{"formula": "WSTe", "sg": "No. 164", "xc": "PET-MAD-S 1.6+D3(BJ) (machine-learned potential)", "average volume per atom [A^3/atom]": 21.5}
{"formula": "CoTi2O4", "sg": "Fd-3m", "xc": "optB88-vdW", "net magnetization [Bohr magnetons per atom]": 0.17}
{"formula": "ZrTi3Si4", "sg": "Pm", "xc": "PET-OMAD-S (machine-learned potential)", "lowest zone-center optical phonon frequency (negative if imaginary) [cm⁻¹]": 160.9}
{"formula": "TaNi3Cu3Ga", "sg": "No. 47", "case": "at 4 GPa", "xc": "DFT-PBEsol", "cell parameter a [angstrom]": 3.658, "lattice parameter b [angstrom]": 3.824, "c-axis lattice parameter [angstrom]": 6.732, "density ρ [g cm⁻³]": 10.89, "mean NN distance [angstrom]": 2.470, "d_min(Ta–first shell) [angstrom]": 2.509}
{"formula": "PtS2 (platinum disulphide)", "sg": "No. 194", "experiment": "PtS2 (P-3m1): band gap = 0.95 eV (layer-type structure)", "xc": "DFT-HSE06", "calculated VBM–CBM gap [eV]": 0.00}
{"formula": "Mn4NiZn5", "sg": "No. 65", "xc": "DFT-PBEsol", "cell parameter a [angstrom]": 4.124, "lattice parameter b [angstrom]": 20.59, "c-axis lattice parameter [angstrom]": 2.921, "density ρ [g cm⁻³]": 8.108, "mean NN distance [angstrom]": 2.504, "d_min(Mn–first shell) [angstrom]": 2.529}
{"formula": "InSn", "sg": "No. 194", "xc": "PET-MAD-S 1.6 (machine-learned potential)", "remark": "without LO-TO splitting", "highest phonon wavenumber at q = 0 (without LO–TO splitting) [cm⁻¹]": 128}
{"formula": "InAl2As2Sb", "sg": "No. 44", "case": "+1.6% axial strain along [010] at fixed cross-section", "xc": "DFT-PBEsol", "energy relative to the unstrained structure [meV/atom]": 2.134, "applied uniaxial stress (σ > 0 for tension) [GPa]": 1.731}